First-principles data

r2SCAN+rVV10 predicts that SnP2N4 (space group Cmm2) has a ΔHf of -0.52 eV per atom. r2SCAN meta-GGA gives Rh7Pt3Sn2 (space group P-3m1) a largest local moment of 0.53 μB, a saturation magnetization of 0.00 T, a magnitude of the spin polarisation P at the Fermi energy of 0.00 % and a lowest energy among non-FM spin configurations, referenced to FM of -15 meV per magnetic atom. r2SCAN meta-GGA gives Y4Rh3Pt9 (space group Pm-3n) a bulk modulus of 183 GPa. r2SCAN+rVV10 predicts that BiAl2O3F3 (space group P31m) has a V/N of 12.3 Å3/atom. r2SCAN meta-GGA gives the (11-22) facet of Nb5Ge3B (space group P63/mcm) a work function Φ of 4.26 eV. r2SCAN meta-GGA gives LiYZr15O30 (space group P1) a ΔHf of -3.56 eV per atom. r2SCAN meta-GGA predicts that Zn2SiO4 (zinc orthosilicate) (space group R-3) has a mass per unit volume of 4.26 g/cm3, an energy above the convex hull of competing phases of -33 meV per atom and a cohesive energy of 4.97 eV per atom. As measured, it has a density of 4 g/cm³ (willemite, specific gravity of mineral). r2SCAN meta-GGA gives the (010) facet of KCaBiF6 (space group Cmcm) a surface formation energy of 0.27 J m⁻². HSE06 hybrid DFT gives Na2Ca3Al2F14 (space group I213) a calculated direct gap Eg^dir of 9.65 eV. r2SCAN+U predicts that FeRh2O4 (space group I41/amd) has a mass per unit volume of 6.86 g/cm3 and an energy above the convex hull of competing phases of 45 meV per atom. r2SCAN+rVV10 gives CuBe2InTe4 (space group I-4) a ΔHf of -0.38 eV per atom. r2SCAN meta-GGA predicts that the (001) facet of Ba2Pt (space group Pnma) (remark: perhaps lowered by a distortion) has a surface formation energy of 0.35 J m⁻². r2SCAN+rVV10 gives CsLiPt8Cd2In13 (space group P4/nmm) a mass per unit volume of 10.37 g/cm3, an energy above the convex hull of competing phases of 14 meV per atom, a cohesive energy of 4.07 eV per atom and a DOS at EF of 0.35 per eV per atom. a learned potential (on structures that it relaxed and DFT didn't) predicts that pyrochlore-type scandium pyrosilicate (ion: Cu, by: interstitial, directions: 1) has a lowest barrier to long-range interstitial Cu migration from a machine-learned interatomic potential of 2.22 eV. r2SCAN meta-GGA gives Sr2ZnIrO6 (space group P21/c) a V/N of 12.4 Å3/atom. r2SCAN meta-GGA predicts that SrGeO3 (strontium metagermanate) (space group Pm-3m) has a mass per unit volume of 6.29 g/cm3, an energy above the convex hull of competing phases of 84 meV per atom and a cohesive energy of 5.28 eV per atom. As measured, SrGeO3 (triclinic, P-1) has a density of 4.47 g/cm³ (direct density measurement).